Computed values

orthorhombic lanthanum cuprate was studied in DFT (r2SCAN), where its nearest neighbours (Cu–O) equals 1.91 Å and its nearest neighbours (La–O) equals 2.33 Å.

Cd2Ca (Imma, no. 74) was studied in DFT (r2SCAN), where its nearest neighbours (Cd–Cd) equals 2.85 Å and its nearest neighbours (Ca–Cd) equals 3.34 Å.

InRb3Br4 (I4/mmm, no. 139) was studied in r2SCAN+rVV10, where its nearest neighbours (In–Br) equals 3.31 Å and its nearest neighbours (Rb–Br) equals 3.38 Å.

Within r2SCAN+rVV10, NpHICl (R3m, no. 160) is found to have a nearest neighbours (Np–H) of 2.31 Å, a nearest neighbours (Np–Cl) of 2.87 Å and a nearest neighbours (H–I) of 3.14 Å.

Bi2SnIn3Ca3 (P-62m, no. 189) was studied in r2SCAN+rVV10, where its nearest neighbours (In–Sn) equals 3.04 Å, its nearest neighbours (In–Bi) equals 3.17 Å and its nearest neighbours (Ca–Sn) equals 3.28 Å.

Within DFT (r2SCAN), YSb3O9 (Cmcm, no. 63) is found to have a nearest neighbours (Sb–O) of 1.92 Å and a nearest neighbours (Y–O) of 2.34 Å.

Within DFT (r2SCAN), Li7NbN4 (P42/nmc) is found to have a nearest neighbours (Nb–N) of 1.96 Å and a nearest neighbours (Li–N) of 2.10 Å.

Within r2SCAN+U, FePtSnO6 (P42nm) is found to have a nearest neighbours (Pt–O) of 1.95 Å, a nearest neighbours (Fe–O) of 1.99 Å and a nearest neighbours (Sn–O) of 2.04 Å.

Within r2SCAN+rVV10, C8H16CuIN4S2 (C2/c, no. 15) is found to have a nearest neighbours (N–H) of 1.02 Å, a nearest neighbours (H–C) of 1.09 Å, a nearest neighbours (N–C) of 1.34 Å, a nearest neighbours (C–S) of 1.71 Å, a nearest neighbours (Cu–S) of 2.19 Å and a nearest neighbours (Cu–I) of 2.56 Å.

Mg3Zn2In2 (C2/m) was studied in DFT (r2SCAN), where its nearest neighbours (Zn–Zn) equals 2.61 Å, its nearest neighbours (Mg–Zn) equals 2.80 Å and its nearest neighbours (Zn–In) equals 2.85 Å.

KCe(CO3)2 (C2/c) was studied in r2SCAN+U, where its nearest neighbours (C–O) equals 1.27 Å, its nearest neighbours (Ce–O) equals 2.39 Å and its nearest neighbours (K–O) equals 2.84 Å.

strontium nickelate (Pm-3m, no. 221) was studied in r2SCAN+U, where its nearest neighbours (Ni–O) equals 1.92 Å and its nearest neighbours (Sr–O) equals 2.71 Å.